Calculations on the Mg(Si)–As(Si) complex in 4H-carborundum (4H polytype, charge 0, spin 1/2, on the quasi-cubic site of Si and the quasi-cubic site of Si, about C1 symmetry, nucleus: Si with 4 C at 1.85 to 1.89 Å, 1.85 Å from the atom with the most spin, the lower in isotropic coupling's size of 2 such) with hybrid DFT (HSE06) (remark: the isotropic part lacks core polarization) yield a ²⁹Si principal hyperfine coupling constant (smallest in magnitude) of 29.1 MHz, a ²⁹Si A-tensor principal component of second-largest magnitude of 29.6 MHz and a largest-magnitude principal value of the ²⁹Si hyperfine tensor of 31.2 MHz.
Calculations on the Hᵢ–S(O) complex in low quartz (silicon(IV) oxide) (charge 0, spin 1/2, about C1 symmetry, nucleus: Si with 3 O at 1.60 to 1.61 Å and 1 S at 2.09 Å, 2.64 Å from the atom with the most spin) with hybrid DFT (HSE06) (remark: this charge is never the stable one; the isotropic part lacks core polarization) yield a ²⁹Si principal hyperfine coupling constant (smallest in magnitude) of -9.97 MHz, a ²⁹Si A-tensor principal component of second-largest magnitude of -10.1 MHz and a largest-magnitude principal value of the ²⁹Si hyperfine tensor of -14.3 MHz.
With hybrid DFT (HSE06), we obtain for the Va(Si)–Sn(Ge) complex in zinc-blende SiGe (an ordered alloy, charge -1, spin 1/2, about Cs symmetry, nucleus: Si with 4 Ge at 2.39 to 2.41 Å, 2.41 Å from the atom with the most spin, mean of 2 alike) (remark: sensitive to the k-mesh; the isotropic part lacks core polarization) a ²⁹Si principal hyperfine coupling constant (smallest in magnitude) of -2.39 MHz, a ²⁹Si A-tensor principal component of second-largest magnitude of -3.32 MHz and a largest-magnitude principal value of the ²⁹Si hyperfine tensor of -16.5 MHz.
With hybrid DFT (HSE06), we obtain for the Te(Si)–Ga(Si) complex in c-elemental silicon (charge 0, spin 1/2, about C3v symmetry, nucleus: Si with 3 Si at 2.33 to 2.34 Å and 1 Te at 2.62 Å, with the most spin, mean of 3 alike) (remark: the cell is far too small for this state; sensitive to the k-mesh; the isotropic part lacks core polarization) a ²⁹Si principal hyperfine coupling constant (smallest in magnitude) of -1.38 MHz, a ²⁹Si A-tensor principal component of second-largest magnitude of -1.53 MHz and a largest-magnitude principal value of the ²⁹Si hyperfine tensor of -25.1 MHz.